The (100) surface of yttrium carbide Y4C5 (Pbam, No. 55) was studied in r²SCAN, where its work function equals 3.39 eV.

Within r²SCAN, the (001) surface of tantalum zinc boride Ta4ZnB (P4/nbm, No. 125) is found to have a work function of 4.71 eV.

Within r²SCAN, the (001) surface of HfGa2 (I41/amd) is found to have a work function of 3.96 eV.

Within GGA-PBEsol, the (001) surface of ThSi2 (I41/amd) is found to have a work function of 4.45 eV.

the (110) CuSbSe surface (Pmn2_1, No. 31) was studied in r²SCAN, where its work function equals 4.71 eV.

Within r²SCAN, the (114) surface of terbium palladium aluminum germanide Tb2PdAl4Ge2 (I4/mmm, No. 139) is found to have a work function of 4.26 eV.

Within r²SCAN, the (103) surface of gadolinium zirconium copper silicide GdZrCu4Si4 (P4/mmm, No. 123) is found to have a work function of 4.17 eV.

The (001) surface of Mg-Cu-Ga compound Mg3Cu3Ga8 (Immm, No. 71) was studied in r²SCAN, where its work function equals 4.00 eV.

The (10-10) surface of magnesium bismuth nitride Mg2BiN (P6_3/mmc, No. 194) was studied in r²SCAN, where its work function equals 3.84 eV.

Within r²SCAN, the (0001) ThB2C surface (R-3m, No. 166) is found to have a work function of 2.86 eV.

Within r²SCAN, the (2-1-13) surface of Ta-Ir compound Ta8Ir (R-3, No. 148) is found to have a work function of 4.73 eV.

Within r²SCAN, the (100) surface of Ta-Al compound Ta3Al (Pm-3n, No. 223) is found to have a work function of 4.00 eV.

the (110) Heusler Pd2ZrAl surface (Fm-3m, No. 225) was studied in r²SCAN, where its work function equals 3.89 eV.

Within r²SCAN, the (111) surface of Sc12Cu5In (Immm) is found to have a work function of 3.57 eV.

Within r²SCAN, the (110) Heusler Co2MnGa surface (Fm-3m, No. 225) is found to have a work function of 4.71 eV.

Within r²SCAN, the (001) surface of praseodymium nickel phosphide PrNi2P2 (I4/mmm, No. 139) (no spin) is found to have a work function of 2.14 eV.

the (103) uranium tetraaluminide surface (Imma, No. 74) was studied in r²SCAN, where its work function equals 3.93 eV.

The (111) surface of LiIrIn2 (Fm-3m) was studied in r²SCAN, where its work function equals 3.60 eV.

Within r²SCAN, the (111) surface of Ce3FeC3 (Cmcm) is found to have a work function of 2.27 eV.

Within r²SCAN+rVV10, the (103) surface of Ca2GdO3 (Immm) is found to have a work function of 3.44 eV.

Within r²SCAN, the (10-11) barium silicide surface (P6/mmm, No. 191) is found to have a work function of 3.12 eV.

The (130) surface of scandium selenide Sc3Se (Cmcm, No. 63) was studied in r²SCAN, where its work function equals 3.21 eV.

the (12-32) ordered W0.875Mo0.125 surface (R-3m, No. 166) was studied in r²SCAN, where its work function equals 4.27 eV.

Within r²SCAN, the (10-10) surface of Sc-Ir-Al compound Sc2Ir3Al (P-3m1, No. 164) is found to have a work function of 3.48 eV.

the (310) half-Heusler MnAuSn surface was studied in r²SCAN, where its work function equals 4.42 eV.

The (101) surface of scandium iron iridium boride Sc2FeIr5B2 (P4/mbm, No. 127) was studied in r²SCAN, where its work function equals 3.87 eV.

Within r²SCAN, the (100) surface of Ag-Cd compound Ag5Cd8 (I-43m, No. 217) is found to have a work function of 4.19 eV.

Within r²SCAN+rVV10, the (0001) Sb3Se4 surface (R-3m, No. 166) is found to have a work function of 4.60 eV.

Within r²SCAN, the (010) surface of hafnium palladium carbide Hf3PdC (Cmcm, No. 63) is found to have a work function of 4.04 eV.

Within r²SCAN, the (100) surface of Ta2Ni5 (Ibam) (no spin) is found to have a work function of 4.57 eV.

The (30-31) surface of ReOs3 (P63/mmc) was studied in r²SCAN, where its work function equals 5.15 eV.

Within r²SCAN, the (001) surface of Co-Ir compound CoIr2 (Immm, No. 71) is found to have a work function of 4.67 eV.